PBEsol gives Ni2B (I4/mcm) (at 8 GPa) a wavenumber of the lowest-lying optical phonon at the Brillouin zone centre (negative if imaginary) of 170.5 cm-1.

PBEsol predicts that MgCdHg2S4 (Pm) (remark: doubtful: two programs disagree under PBEsol) has an orientationally averaged electronic relative permittivity ε<sub>r</sub>,∞ of 7.185 and a long-wavelength refractive index n<sub>∞</sub> averaged over polarisation directions of 2.680.

r2SCAN gives HfZr2TiO8 (I-42m) (+2% biaxial strain in the (001) plane) a volume of 11.3 A^3/atom.

PET-OMat-S (machine-learned potential) gives TiNbCN (#11) a bulk modulus B<sub>0</sub> of 271 GPa.

SevenNet-0 (machine-learned potential) predicts that CoNiSn4 (P4/mmm) has a Voigt–Reuss–Hill shear modulus of 20.79 GPa, an E<sub>Hill</sub> of 57.74 GPa, an elastic stiffness constant C<sub>11</sub> of 112.8 GPa, an elastic stiffness constant C<sub>12</sub> of 78.23 GPa, an elastic stiffness constant C<sub>13</sub> of 67.26 GPa and an elastic stiffness constant C<sub>33</sub> of 124.8 GPa.

LDA predicts that CsAgBr2 (R-3m) (remark: doubtful) has a directionally averaged hole effective mass (harmonic mean) of 1.024 m0.

PBEsol gives Sr<sub>2</sub>SbAsH<sub>2</sub> (#6) a largest normal-mode wavenumber at the simulation cell's Brillouin-zone center of 1839 cm-1 and a SrAsH–SrSbH mixing energy (P21/m endmembers as reference) of 19.47 meV per atom.

PBEsol predicts that KGaGe (#194) (remark: doubtful: the gap is so narrow that the bands may be inverted) has an effective mass of electrons of 0.32 m0.

r2SCANh gives Ca3S2Se (P-3m1) a calculated energy band gap of 3.19 eV.

r2SCAN predicts that MgSnPAs (#9) has a directionally averaged hole effective mass (harmonic mean) of 0.255 m0.

r2SCAN predicts that HfZrSnSe6 (R3) (remark: doubtful: it includes the strain energy of another functional's geometry) has a formation energy from the elements of -1.13 eV per atom.

HSE06 gives TiSn<sub>3</sub>S<sub>7</sub>Se (#160) a calculated direct band gap of 1.337 eV.